{"formula": "Pd6AgSb", "sg": "P4/mmm", "xc": "GGA-PBEsol", "density of states within about 0.4 eV of the Fermi level [states/eV per atom]": 0.793}
{"formula": "Pd8Si2P", "sg": "P-1", "case": "neutral palladium-on-silicon antisite (PdSi), 33-atom cell, from the pure elements", "xc": "PET-OMat-S (machine-learned potential)", "formation energy [eV]": 2.70}
{"formula": "Rh3Ga", "sg": "Pm-3m", "case": "(111) surface, 10.9 Å film", "xc": "r2SCAN+SOC", "density of states within about 0.2 eV of the Fermi level [states/eV per atom]": 1.188}
{"formula": "Ga2BP3", "sg": "Cm", "case": "(010) surface, 10.9 Å film", "xc": "r2SCAN meta-GGA", "electron affinity [eV]": 4.90}
{"formula": "Mg2VI6", "sg": "C2/m", "case": "nanosheet, 2 layers", "xc": "HSE12", "hole mass (harmonic mean over directions) [m_e]": 1.058, "largest spin moment on one atom [μB]": 2.825}
{"formula": "TiMoC", "case": "thin (11-20)-oriented layer, about 8 Å thick, with Al for the outermost Ti", "xc": "optB88-vdW", "work function [eV]": 4.28}
{"formula": "PdCu4In", "sg": "F-43m", "xc": "r2SCAN meta-GGA", "lattice constant a [Å]": 6.870}
{"formula": "GaCl", "sg": "C2/m", "case": "sheet, 1 layer", "xc": "HSE06+D3", "mean electron effective mass [m_e]": 0.12}
{"formula": "CaWO4", "sg": "C2/c", "case": "Sb substituting for W, 1 in 4", "xc": "PBEsol+SOC", "net spin moment of the cell [μB]": 0.998, "largest spin moment on one atom [μB]": 0.169, "largest orbital moment on one atom, in size [μB]": 0.002}
{"formula": "InSc3O6", "sg": "Cm", "case": "zinc dopant on a scandium site (ZnSc) (site 1 of 3), 16.7% Zn", "xc": "DFT-LDA", "net spin moment of the cell [μB]": 1, "largest spin moment on one atom [μB]": 0.237}
{"formula": "Cd3Zn3Te2S2Se2", "sg": "Cm", "xc": "HSE06 hybrid DFT", "energy of mixing from Cd3Zn3S4Se2 and Cd3Zn3Te4Se2 in the Cm structure [meV/atom]": 21.00}
{"formula": "TiGaF5", "sg": "C2/c", "case": "scandium dopant on a titanium site (ScTi), 1 in 4", "xc": "SCAN0", "calculated gap between filled and empty levels [eV]": 3.027, "net spin moment of the cell [μB]": 1, "largest spin moment on one atom [μB]": 0.488}
{"formula": "VPt4SSe9", "sg": "P3m1", "case": "neutral vacancy on the platinum sublattice (v(Pt)) (site 2 of 4), 45-atom cell, from the pure elements", "xc": "PET-OMat-S (machine-learned potential)", "remark": "doubtful: it includes the strain energy of another functional's geometry", "formation energy [eV]": 3.15}
{"formula": "antiperovskite La3InN", "case": "neutral vacancy on the lanthanum sublattice (VLa), 40-atom cell", "xc": "DFT-LDA", "density of states within about 0.4 eV of the Fermi level [states/eV per atom]": 0.588}
{"formula": "(100) Ca2Ir2Ni surface", "sg": "Immm", "case": "8.7 Å film", "xc": "r2SCAN meta-GGA", "remark": "doubtful", "density of states within about 0.2 eV of the Fermi level [states/eV per atom]": 0.800}
{"formula": "Pb3SnSSe3", "sg": "Cm", "xc": "PET-OMat-S (machine-learned potential)", "bulk modulus [GPa]": 35}
{"formula": "Ga2Al2P3Sb", "sg": "Amm2", "xc": "r2SCAN meta-GGA", "lattice constant a [Å]": 3.986, "lattice constant b [Å]": 7.985, "lattice constant c [Å]": 11.26}
{"formula": "TaWN2", "sg": "Cmc21", "xc": "r2SCAN meta-GGA", "density of states within about 0.2 eV of the Fermi level [states/eV per atom]": 0.425}
{"formula": "Zr2Ti5NiSi8", "sg": "Pm", "case": "neutral oxygen interstitial defect (O(i)), 32-atom cell, from the pure elements", "xc": "DFT-LDA", "remark": "doubtful: it includes the strain energy of another functional's geometry", "formation energy [eV]": -3.26}
{"formula": "CuO", "sg": "P42/mmc", "case": "Pb substituting for Cu, 25% Pb", "xc": "PBEsol+DMFT", "largest lasting moment of a d shell in the paramagnet [μB]": 0.408, "largest instantaneous moment of a d shell [μB]": 0.908}
{"formula": "(110) NiAl5 surface", "sg": "P4/mmm", "case": "7.9 Å film", "xc": "r2SCAN+rVV10", "surface energy [J/m2]": 1.47}
{"formula": "chromium selenide bromide", "sg": "P3m1", "case": "nanosheet, 2 layers", "xc": "HSEsol", "remark": "doubtful", "electron affinity [eV]": 4.03}
{"formula": "barium tellurate", "sg": "P21/c", "case": "phosphorus dopant on an oxygen site (PO) (site 2 of 4), 1 in 32", "xc": "GW (G0W0 from r2SCAN)", "calculated widest gap near the Fermi level [eV]": 2.826, "calculated gap between filled and empty levels [eV]": 2.826}
{"formula": "(101) Ti4MoIr5 surface", "sg": "P4/mmm", "case": "8.5 Å film", "xc": "r2SCAN meta-GGA", "density of states within about 0.2 eV of the Fermi level [states/eV per atom]": 0.819}